* Y2CuGa (P4/mmm): r2SCAN colour parameter L* 77, CIELAB a* 3, CIELAB yellow-blue coordinate b* 2, metric chroma C*ab 4
* rhombohedral Y4MgRuCu2 (No. 166): r2SCAN average atomic basin volume of yttrium from Bader analysis 17.5 Å3, average atomic basin volume of magnesium from Bader analysis 17.3 Å3, average atomic basin volume of ruthenium from Bader analysis 31.5 Å3, average atomic basin volume of copper from Bader analysis 28.8 Å3
* tetragonal MnTi2O4 (No. 88): r²SCAN+U Vzz at the Mn nucleus 0.45 ×10²¹ V/m², electric field gradient asymmetry η at the manganese nucleus 0.00, absolute value of eQV_zz/h at the manganese nucleus 3.57 MHz, highest-frequency Mn NQR line 1.07 MHz, Vzz at the Ti nucleus 4.35 ×10²¹ V/m², electric field gradient asymmetry η at the titanium nucleus 0.19
* tetragonal LaY2Ru2 (No. 127), 99Ru Mössbauer effect: r2SCAN Ru isomer shift relative to Ru metal -0.04 mm/s, quadrupole coupling eQV_zz at the Ru site -0.39 mm/s, Vzz at the Ru nucleus -5.02 ×10²¹ V/m², electric field gradient asymmetry η at the ruthenium nucleus 0.47
* tetragonal BaAu2Sb2 (No. 129): r²SCAN+rVV10 density of electronic states at εF 0.42 per eV per atom
* orthorhombic Y4Pd3Al (No. 25): r2SCAN Vzz at the Al nucleus 2.01 ×10²¹ V/m², electric field gradient asymmetry η at the aluminum nucleus 0.22, absolute value of eQV_zz/h at the aluminum nucleus 7.14 MHz, highest-frequency Al NQR line 2.12 MHz
* orthorhombic SnO (No. 64): r²SCAN+rVV10 number of electrons in occupied 5s states per Sn atom 1.5, occupied Sn 5s band centre relative to the VBM -4.70 eV, number of electrons in occupied 5p states per Sn atom 1.3, occupied Sn 5p band centre relative to the VBM -3.36 eV, number of electrons in occupied 2p states per O atom 4.9, occupied O 2p band centre relative to the VBM -3.92 eV
* monoclinic Rb2Sn2SeS2 (No. 12): r²SCAN+rVV10 shifted to the HSE06 gap long-wavelength index of refraction 2.85, ε∞ 8.15, 589 nm refractive index 2.94, optical anisotropy Δn in the long-wavelength limit 0.490, optical anisotropy Δn (589 nm) 1.032, E_onset (direct absorption, α = 1/μm) 1.10 eV